Simulation summary

We ran DFT-LDA on a neutral B interstitial (Bᵢ) in cubic TiIrAl₃ (Pm3̄m, cubic) (30-atom supercell) and found that its density of states within about 0.4 eV of the Fermi level is 0.923 states/eV per atom, its net spin moment of the cell is 0.003 μB and its largest spin moment on one atom is 0.000 μB. We ran HSE06 hybrid DFT on a thin film exposing the (101̄0) face of Pd₂AuCuSn₄ (thickness ≈ 11 Å, In substituted for the outermost Sn) and found that its theoretical band gap is 0.0 eV. We ran DSH on a Ti atom occupying a Sc lattice site (TiSc) in rhombohedral ScBiSe₃ (R3m, rhombohedral) (25% Ti-doped) and found that its net spin moment of the cell is 1 μB and its largest spin moment on one atom is 0.922 μB. We ran rVV10 on an isolated sheet of trigonal IrNi₃Se₈ (P3̄m1, trigonal) (1 layer thick) and found that its theoretical band gap is 0.0 eV. We ran HSE06 hybrid DFT on the (110) surface of Cu2HfSe3 (C2/m) (11.2 Å film) and found that its theoretical band gap is 1.7 eV. When CuPS3 (C2/m) is calculated with DFT-LDA (remark: doubtful: it relaxed to a cell whose proportions differ from the given one's by over 8%), the energy of formation is -0.4 eV per atom. When Hf2ZrTaSe8 (Pm) is calculated with r²SCAN+D3(BJ), the density of states within about 0.4 eV of the Fermi level is 0.286 states/eV per atom. We ran r2SCAN meta-GGA on the (010) surface of MgPt2Si2 (C2/m) (10.3 Å film) and found that its work function is 4.4 eV. When a neutral missing Si atom (VSi) in tetragonal HfTa₂Si₂ (P4/mbm, tetragonal) (40-atom supercell) is calculated with r²SCAN+SOC, the density of states within about 0.4 eV of the Fermi level is 0.296 states/eV per atom. When the (001) surface of Sr3SeTe2 (Immm) (13.8 Å film) is calculated with AM05, the theoretical smallest direct gap is 1.916 eV. We ran r2SCAN meta-GGA on orthorhombic LaPt₃Al₂ (Cmcm, orthorhombic) and found that its volume is 19 Å³ per atom. When a (110) slab of cubic LaScAgGa (F4̄3m, cubic) (5.1 Å slab) is calculated with DFT (PBEsol), the density of states within about 0.2 eV of the Fermi level is 1.405 states/eV per atom.